Within RPBE//r2SCAN+rVV10, the reaction Cl* + H* → HCl(g) (recombinative desorption) at neighbouring atoms of two dimers in one row (Si-Cl and Si-H) on Si(001)-2×1 with H termination outside the reaction site and one C substituted for the first atom's dimer partner (2.36 nm² surface cell) (remark: not checked against measurements; a state with two lone dangling bonds may have a lower, spin-polarized form) is found to have an energy change of reaction, final state = separated products of 2.87 eV, an energy of reaction to the adsorbed products (desorption not included) of 2.85 eV and an energy required to desorb the gaseous product of 0.02 eV.

Within ωB97M-V//ωB97X-D3(BJ), gaseous SiH2BrI (name: bromoiodosilane) is found to have a Si-centred 3p character of the orbital holding the additional electron in the structurally relaxed anion of 38 %, an I-centred 5p character of the orbital holding the additional electron in the structurally relaxed anion of 23 %, a Si-centred 3s character of the orbital holding the additional electron in the structurally relaxed anion of 18 %, a Br-centred 4p character of the orbital holding the additional electron in the structurally relaxed anion of 16 % and an excess-electron orbital RMS radius (optimised anion) of 2.3 Å.

an isolated pair of neutral Mn and Ni atoms (lowest electronic state found, classical scattering by the repulsive part of the potential, by centre-of-mass energy) was studied in scalar-relativistic LDA (remark: not checked against measurements), where its transport cross-section σ_tr at E = 100 eV equals 3.01 Å², its transport cross-section σ_tr at E = 300 eV equals 1.90 Å², its transport cross-section σ_tr at E = 1000 eV equals 1.03 Å² and its transport cross-section σ_tr at E = 3000 eV equals 0.549 Å².

MoF6 adsorbed on a free monolayer of h-BN (coverage 0.74 per nm², intact) was studied in r2SCAN+rVV10 (remark: not checked against measurements), where its ΔE_ads (negative means binding) equals -0.31 eV.